Calculated properties

With DFT (PBEsol), we obtain for the band of the O-H stretch of OH bonded to Ga (one mode per cell) at the reacting site after the step O-H* + SiMe3(NMe2) → O-SiMe3* + HNMe2 on OH-terminated amorphous InGaZnO4 (6.9 OH nm⁻²) (1.2 nm² cell) (remark: not checked against measurements; one small patch, and a learned potential made the glass; the product may have lower forms) an infrared intensity (per cell, field normal to the surface) of 3.6 km/mol.
Calculations on the aqueous cleavage of the Si-C bond of Si(OH)3-CH3 (a cluster model of a low-k organosilicate) by F⁻ (no further explicit waters, etchant at 1 mol/L, associative path) with r2SCAN-D4/SMD//B3LYP-D4 (remark: this method missed its lab check; the change with temperature is unreliable; B3LYP-D4 and ωB97M-V disagree, so the saddle may be misplaced; with so few waters the barrier may be far off) yield a log10 of the Eyring rate per bond in s⁻¹ (80 °C, 1 mol/L of etchant) of -3.4.
With r2SCAN meta-GGA, we obtain for cubic Rh (space group Fm-3m) (in uniaxial strain normal to (110), lateral lattice held) (remark: run without spin, though a magnetic state lies lower at the highest stress; past the first instability in r2SCAN) a volume change (at 48% tensile strain) of 48.0 %, a volume change (at 51% tensile strain) of 51.0 %, a volume change (at 54% tensile strain) of 54.0 % and a volume change (at 57% tensile strain) of 57.0 %.
Calculations on a rearranged hydroxyl-terminated (OH) hexagonal La2O3(0001) slab after HCl adsorption at 5.0 molecules nm⁻² (1.20 nm² cell) with HSE06//r2SCAN+rVV10 (remark: a rebuilt layer, which a real surface needn't reach) yield a shift of the vacuum level from the unmodified surface (against the potential deep in the slab) of 0.87 eV.
With CCSD(T)//ωB97X-D3(BJ), we obtain for the gas-phase dissociative electron attachment e⁻ + P(SiMe3)Cl2 → P(SiMe3)Cl + Cl⁻ (remark: not checked against measurements) a thermochemical threshold energy at 0 K of -0.19 eV.
Calculations on an In atom (bonded to 5 O; 3.88 Å from the defect) at an O vacancy holding one H (charge +1; as H on metal; the missing O was bonded to 1 In and 2 Zn; nearest metals Zn at 1.9 Å, In at 1.9 Å, Zn at 2.4 Å, In at 3.4 Å and In at 3.5 Å) in amorphous oxide of In and Zn in the atomic ratio 2:1 with LAK on r2SCAN geometries (remark: such values missed their lab check, which had only other elements; a learned potential made the glass) yield a quadrupole coupling C_Q of ¹¹⁵In of -201 MHz.
Calculations on the band of the antisymmetric Ru-Al stretch of Al bonded to eight Al and Ru (mixed with the motion of the slab's own bonds; one mode per cell) at the reacting site after the step RuCp2 → Ru(C5H5)* + C5H5* on Al(111) with no preadsorbed species (1.1 nm² cell) with rev-vdW-DF2 (remark: the product may have lower forms) yield a mean length of the stretching bonds of 2.385 Å.
Calculations on a C atom (in a molecule with no bond to the surface; bonded to O and Ru; one of 3 alike) of intact adsorbed tricarbonyl(1,3-cyclohexadiene)ruthenium on amorphous Al2O3 with 7.2 OH per nm² (coverage 0.90 per nm²) with r2SCAN ΔSCF on r2SCAN+rVV10 geometries (remark: not checked against measurements; one small patch, and a learned potential made the glass; the surface is metastable, as it has a lower form) yield a core-level C 1s binding-energy shift (relative to C bonded to O and Ru in gaseous Ru(chd)(CO)3) of -0.22 eV, an initial-state part of the C 1s shift (relative to C bonded to O and Ru in gaseous Ru(chd)(CO)3) of 0.61 eV and a final-state (screening) part of the C 1s shift (relative to C bonded to O and Ru in gaseous Ru(chd)(CO)3) of -0.83 eV.
With r2SCAN meta-GGA, we obtain for an O atom (bonded to 3 In and 1 Zn; 3.10 Å from the defect) at an O vacancy holding one H (charge +1; as H on metal; the missing O was bonded to 1 In and 2 Zn; nearest metals Zn at 1.8 Å, Zn at 1.9 Å, In at 2.0 Å, In at 3.2 Å and In at 3.7 Å) in amorphous oxide of In and Zn in the atomic ratio 5:1 (remark: such values missed their lab check; a learned potential made the glass) a quadrupole coupling C_Q of ¹⁷O of 1.51 MHz and a field-gradient asymmetry η of 0.33.
With rev-vdW-DF2, we obtain for CH2CHNH2 on Co/Si-terminated CoSi2(110) a zero-point energy change on adsorption of 0.08 eV, a net Bader charge on the adsorbate of -1.07 e, a work function change on adsorption (one adsorbate per 1.21 nm²) of -0.80 eV and a highest harmonic wavenumber of the adsorbate of 3406 cm-1.
Calculations on N diffusing outward at the Ti(0001) surface (1.9 N atoms/nm², from its most stable site up to 2.15 Å deep to that on the surface) with BEEF-vdW on rescaled rev-vdW-DF2 geometries (remark: the same calculation in rev-vdW-DF2 missed its lab check; magnetic, but relaxed without spin) yield an overall barrier (without zero-point energy) of 1.08 eV.
Calculations on the bimolecular gas-phase exchange GeH4 + Al(CH3)2Cl → GeH3Cl + AlH(CH3)2 with ωB97X-D3(BJ) yield a Ge-Cl distance (new bond in the first product) of 2.15 Å, a Ge-Cl Mayer bond order (new bond in the first product) of 1.01, a Hirshfeld charge on the Ge in the first product of 0.33 e, a Al-H distance (new bond in the second product) of 1.59 Å, a Al-H Mayer bond order (new bond in the second product) of 0.94 and a Hirshfeld charge on the Al in the second product of 0.55 e.
With optB86b-vdW, we obtain for a SnSSe (Se-Sn-S from the bottom) on PtSe2 bilayer in AbC BcA stacking (sites lettered from the bottom, anions in capitals, strained to a common lattice) (remark: not checked against measurements) an electrostatic potential step (vacuum above minus below) of -305.5 mV, an interlayer shear mode of rigid layers of 17.9 cm-1 and an interlayer breathing mode of rigid layers of 29.8 cm-1.
Calculations on interstitial Co in fluorite CeO2 with HSE06 hybrid DFT (remark: a lower state may be missing; less sure for a partly filled d or f shell; r2SCAN misplaces the host's 4f levels; the host's gap may be too narrow; this method missed its lab check) yield a transition level above valence band (+4/+2) of 0.71 eV, a transition level below conduction band (+4/+2) of 2.92 eV, a transition level above valence band (+2/+1) of 3.19 eV and a transition level below conduction band (+2/+1) of 0.44 eV.
Calculations on Ta-doped rutile GeO2 (P42/mnm) with 6.25% of the Ge sites substituted (2.2×10²¹ cm⁻³) (periodic array of neutral dopants, at the undoped r2SCAN lattice, no spin-orbit coupling) with HSE06 on r2SCAN geometries (remark: not checked against measurements) yield a mean energy of the second-lowest majority-spin Ta d level in the conduction band (above the valence band edge) of 6.47 eV, a bottom of the second-lowest majority-spin Ta d level in the conduction band (above the valence band edge) of 6.42 eV, a top of the second-lowest majority-spin Ta d level in the conduction band (above the valence band edge) of 6.50 eV, a filling of the second-lowest majority-spin Ta d level in the conduction band of 0.0 % and a share on Ta of the second-lowest majority-spin Ta d level in the conduction band of 79 %.
Calculations on the dissociation of adsorbed BH3 to adsorbed BH2 and H on Ir(111) with 3.1 preadsorbed acetylacetonate ligands per nm² (1.61 nm² cell, acac: acetylacetonate) with RPBE//rev-vdW-DF2 (remark: the layer has a lower arrangement that the search missed; the search may have missed a lower arrangement of the layer; any barrier to entering the layer is left out; no saddle was found on the path; further bonds break past the saddle; the top lies below the separated reactants or products) yield an energy of the proposed path's top relative to the gas-phase reactant of -1.60 eV.
With r2SCAN meta-GGA, we obtain for an H atom (neighbours Ga at 1.58 Å (which has 3 O); nearest O at 2.69 and 2.90 Å) at an O vacancy holding one H (charge 0; as H on metal; the missing O was bonded to 1 In and 2 Ga; nearest metals Ga at 1.7 Å, In at 2.1 Å, Ga at 2.4 Å, In at 3.0 Å and Ga at 3.6 Å) in amorphous In-Ga oxide (In:Ga = 1:2) (remark: not checked against measurements; a learned potential made the glass; it may ionize in a larger cell; this form is never the stable one in HSE06) an isotropic ¹H hyperfine coupling of 71.7 MHz, a principal ¹H hyperfine value (smallest in size) of 67.1 MHz, a principal ¹H hyperfine value (middle in size) of 69.2 MHz and a principal ¹H hyperfine value (largest in size) of 78.7 MHz.
Calculations on a Ti vacancy in anatase TiO2 (space group I41/amd) (net spin 2 μB at charge 0 and 1 μB at charge -1, in a metastable form at charge -1) with HISS (remark: one charge is never the lowest (negative U); this method missed its lab check) yield a transition level above valence band (0/-1) of 2.64 eV and a transition level below conduction band (0/-1) of 1.82 eV.
Calculations on CH3OH on Si/Ti-terminated Ti5Si3(0001) with rev-vdW-DF2 (remark: the program warned about an electronic state) yield a shortest bond from adsorbate O to surface Ti of 2.15 Å, a longest C-H bond length within the adsorbate of 1.10 Å, a C-O bond length within the adsorbate of 1.45 Å and a O-H bond length within the adsorbate of 0.98 Å.
Calculations on Ir replacing Zr in monoclinic ZrO2 (space group P21/c) (charge +3, spin 2, about C1 symmetry, nucleus: O with 1 Ir at 1.94 Å and 3 Zr at 2.31 to 2.76 Å, 1.94 Å from the atom with the most spin) with PBEsol on HSE06 geometries (remark: not a gapped ground state in this method) yield an isotropic ¹⁷O hyperfine coupling a of -4.26 MHz, an axial ¹⁷O hyperfine coupling b (A∥ = a + 2b) of -5.59 MHz, a quadrupole coupling eQVzz/h of ¹⁷O of -3.37 MHz and a net spin on the atom (in its Voronoi cell) of 0.310 electrons.
Calculations on a complex of one oxygen vacancy and 2 hydrogen atoms near the interface of amorphous Al2O3 with the β-Ga2O3(-201) substrate (3.3 Å into the β-Ga2O3 from interface 1) with HSE06 hybrid DFT (remark: one site in one model; this method missed its lab check) yield an isotropic Ga-69 hyperfine coupling of the atom with the most spin (charge state +1) of 1219.0 MHz.
With HSE06 hybrid DFT, we obtain for Mn on W's site in WO3 (space group P21/c) (with the pure elements as reservoirs) (remark: an unsure finite-size correction; a hybrid suits this metal reservoir poorly; not checked against measurements) a formation energy with Fermi level at valence band top (charge -5) of 16.13 eV.
Calculations on WCl5 on Si-terminated tetragonal WSi2(112) with 4.8 CH3 nm⁻² preadsorbed (1.24 nm² cell) with rev-vdW-DF2 (remark: this method missed its lab check on clean surfaces; an adsorbed state may be short-lived) yield an adsorption energy (negative if bound) of -0.64 eV.
With rev-vdW-DF2, we obtain for the boron atom adsorbed on the (100) surface of tungsten (1.2 B atoms/nm², most stable site) a vibrational frequency of B in the fixed host (lowest of three modes) of 526 cm⁻¹, a vibrational frequency of B in the fixed host (middle of three modes) of 527 cm⁻¹ and a vibrational frequency of B in the fixed host (highest of three modes) of 547 cm⁻¹.
With r2SCAN meta-GGA, we obtain for boundary diffusion of W in hcp Ru along the (20-21)[1-210] symmetric tilt boundary (remark: this method missed its lab check) an energy of the substitutional W above the most stable state of W there of 0.00 eV and an energy of the pair of substitutional W and a vacancy on Ru sites above the most stable state of W there of 1.86 eV.
With r2SCAN meta-GGA, we obtain for Cd replacing Ti in tetragonal SrTiO3 (space group I4/mcm) (net spin 1 μB at charge +1 and 0 μB at charge 0, in a metastable form at charge 0) (remark: one charge would lose its carrier to a band; depends on the cell's size; may include a distortion of the host itself; such barriers missed their lab check, and real ones can be far lower) a classical capture barrier from the configuration-coordinate curves (electron capture at charge +1) of 0.34 eV.
With DFT (PBEsol), we obtain for the Ga impurity on the (111) surface of cubic Cu (space group Fm-3m) (unreconstructed, with the B step (close-packed, with a triangular microfacet), on the vicinal (332) surface with terraces 11.7 Å wide, one Ga per 7.6 Å of step, with Ga as an adatom on the terrace, in an hcp hollow) a height above the unrelaxed terrace of 1.87 Å and a shortest Ga-Cu distance of 2.43 Å.
With DD-r2SCAN, we obtain for the complex formed by a N vacancy and B replacing Si in β-Si3N4 (space group P63/m) (on the N site with 3 Si neighbours at a mean 1.73 Å, net spin 1 μB at charge -1 and 0 μB at charge -2) (remark: one charge is never the lowest (negative U); the pair isn't bound at some charges; such values missed their lab check) a relaxation energy (charge -1, from the geometry of charge -2) of 2.13 eV and a relaxation energy (charge -2, from the geometry of charge -1) of 1.90 eV.
With optB88-vdW//rev-vdW-DF2, we obtain for Al(N(CH3)2)2(iPr-amd) adsorbed on Al/Cu-terminated θ-CuAl2(101) (iPr-amd: N,N'-diisopropylacetamidinate) (remark: the same calculation in rev-vdW-DF2 missed its lab check on binding energies) a harmonic free energy of adsorption at 10 Pa (200 °C) of -0.27 eV, a harmonic free energy of adsorption at 10 Pa (300 °C) of 0.10 eV and a harmonic free energy of adsorption at 10 Pa (400 °C) of 0.46 eV.
With r2SCAN meta-GGA, we obtain for a suspended (110)-oriented film, 0.7 nm in thickness, of cubic Nb (space group Im-3m) (3 atomic layers, with 6.4 N atoms/nm² adsorbed in an ordered layer on the top face, 300 K, current along [1-1-1]) (remark: not checked against measurements) a ballistic conductance per width of 8.58 G₀/nm, a ballistic conductance per cross-sectional area of 0.944 ×10¹⁵ S/m², a ratio to the bulk's ballistic conductance per area of 0.511, a ratio to the bulk's conductivity (at the same constant relaxation time) of 0.345 and a ratio to the clean film's ballistic conductance (along the same crystal direction) of 0.677.
With rev-vdW-DF2, we obtain for the band of the bend of OH bonded to two Hf (the highest in wavenumber of 4 such; one mode per cell) at the reacting site after the step O-H* + RuCp2 → O-Ru(C5H5)* + CpH on hydroxylated m-HfO2(-111) with 2.3 terminal and 2.3 bridging OH groups per nm² (1.3 nm² cell) (remark: not checked against measurements; the product may have lower forms) an infrared intensity (per cell, field normal to the surface) of 0.2 km/mol.
Calculations on Ag on Ga's site in wurtzite GaN (space group P63mc) (charge 0, spin 1, about Cs symmetry, nucleus: N with 3 Ga at 1.89 to 1.92 Å and 1 Ag at 2.13 Å, 3.49 Å from the atom with the most spin, mean of 2 alike) with HSE06 hybrid DFT yield an isotropic ¹⁴N hyperfine coupling a of 4.94 MHz, an axial ¹⁴N hyperfine coupling b (A∥ = a + 2b) of 3.93 MHz, a quadrupole coupling eQVzz/h of ¹⁴N of -0.82 MHz, a field-gradient asymmetry η of 0.73, a net spin on the atom (in its Voronoi cell) of 0.180 electrons and a net s spin on the atom (in its PAW sphere) of 0.005 electrons.